Computed values

GW (G0W0 from PBE) gives ordered Al₀.₅Ga₀.₅Sb in #156 a calculated direct gap E_g,dir of 0.844 eV.